DFT results

According to PBE, HfTa2IrGe (P4/nmm) has a density ρ of 14.99 g cm⁻³, an energy relative to competing phases of 77 meV/atom, a crystal binding energy relative to isolated atoms of 7.27 eV atom⁻¹ and an electronic DOS g(E$_F$) of 0.65 per eV per atom.